Calculations on Ac2SnAt2 (space group R-3m) with r2SCAN+rVV10 yield an electron density of states mass of 2.1 m_e, an effective density of conduction states at 300 K of 7.5e+19 per cm³, a distance to the next conduction band of 1.61 eV, a hole mass of 1.4 m_e, a hole density of states mass of 3.7 m_e and an effective density of valence states at 300 K of 1.8e+20 per cm³.

With DFT (r2SCAN), we obtain for La2Ag2O2TeS (space group P4mm) a nearest neighbours (La–O) of 2.39 Å, a nearest neighbours (Ag–S) of 2.69 Å and a nearest neighbours (Ag–Te) of 2.89 Å.

Calculations on layered perovskite Na2Eu2Ti3O10 with DFT (r2SCAN) yield a nearest neighbours (Ti–O) of 1.74 Å, a nearest neighbours (Na–O) of 2.27 Å and a nearest neighbours (Eu–O) of 2.49 Å.

Calculations on Hf6NiP2 (space group P-62m) with DFT (r2SCAN) yield an elastic constant (C11) of 259 GPa, an elastic constant (C12) of 92.0 GPa, an elastic constant (C13) of 109 GPa, an elastic constant (C33) of 225 GPa and an elastic constant (C44) of 108 GPa.

With r2SCAN+rVV10, we obtain for TlPbGeTe3 (space group P2_1/m) a volume of 33.6 Å³/atom.

Calculations on BaNdInO4 (space group P2_1/c) with DFT (r2SCAN) yield a quadrupole coupling size (In) of 114 MHz and a highest NQR line (In) of 17.8 MHz.

With DFT (r2SCAN), we obtain for Sr3Pt7Au2 (space group R-3m) a permittivity at 633 nm (ε1) of -6.3 and a permittivity at 633 nm (ε2) of 23.

With DFT (r2SCAN), we obtain for Y2Pd3GaSi4 (space group P-4m2) an electrons per atom (filled shells, Y 4d) of 2.1, a band centre from the Fermi level (filled shells, Y 4d) of -2.83 eV, an electrons per atom (filled shells, Pd 4d) of 9.2, a band centre from the Fermi level (filled shells, Pd 4d) of -4.42 eV, an electrons per atom (filled shells, Ga 4s) of 1.0 and a band centre from the Fermi level (filled shells, Ga 4s) of -8.00 eV.